[rev-vdW-DF2] ordered Hf0.5Zr0.5Cl4 in P2 (remark: doubtful: it includes the strain energy of another functional's geometry): energy of mixing ΔE_mix (reference states: HfCl4 and ZrCl4, both in space group P2/c) = -0.174 meV atom⁻¹
[LDA] ScInN2 in Pmmn: volume = 11.5 Å³/atom
[PBEsol] L12 LaTl3 in Pm-3m: volume = 27.5 Å³/atom
[MACE-MPA-0+D3(BJ) (machine-learned potential)] ZrTe5 in Cmcm, 2D sheet, 2 layers: cleaving energy = 0.42 J/m^2
[PBE] pyrite-type PdF2(001) surface, 5.3 Å film (remark: doubtful: the cells may differ in a second way, such as a distortion that only some of them made, so their differences needn't come from the stated change): conduction band minimum below the vacuum level = 6.17 eV
[PBEsol] hcp Tc(10-10) surface in P6_3/mmc, 9.4 Å film: electron work function = 4.55 eV [measured: Tc (P63/mmc): work function 4.88 eV (polycrystal)]
[PBE] L21 Co2FeSi(110) surface, 4.0 Å film: near-EF spin polarization = -34.67 %, maximum spin magnetic moment on a single atom = 2.921 Bohr magnetons
[PET-OMat-S (machine-learned potential)] FeB in I41/amd, (110) surface, 4.1 Å film: surface energy γ = 2.14 J/m^2
[PBE+D3(BJ)] SiSe2 in Ibam, neutral Se-on-Si antisite (Se(Si)), 36-atom cell: average outward relaxation of the first-neighbor shell around the defect = 0.219 angstrom, maximum host-atom displacement = 0.395 angstrom
[MACE-MPA-0 (machine-learned potential)] TiN(110) surface, 10.5 Å film: surface energy γ = 2.58 J/m^2
[r²SCAN] TaW2C3(11-20) surface in P-6m2, 7.3 Å film (remark: doubtful: it includes the strain energy of another functional's geometry): surface energy γ = 3.56 J/m^2
[HSE06] RhCuF8 in Imm2: calculated Eg = 1.72 eV
[PBE] Si4GeC3 in P-43m: ΔEf = 0.21 eV/atom
[r²SCAN+D3(BJ)] HfSeTe in P3m1, 2D sheet, 2 layers: conduction band minimum below the vacuum level = 4.77 eV
[PBEsol] AlN in F-43m, (110) surface, 20.1 Å film: calculated Eg = 2.67 eV [measured: bulk AlN (zincblende, F-43m): band gap 5.4 eV (0 K)]
[r²SCAN] ordered In0.8Ga0.2As(11-20) surface in R3m, 4.2 Å film (remark: doubtful: it includes the strain energy of another functional's geometry): surface energy γ = 0.46 J/m^2